crystal & theory & remark & ΔE vs. anatase [meV atom⁻¹] \\
\hline
rutile (titania) & GGA-PBEsol & doubtful: it includes the strain energy of another functional's geometry & 21.07 \\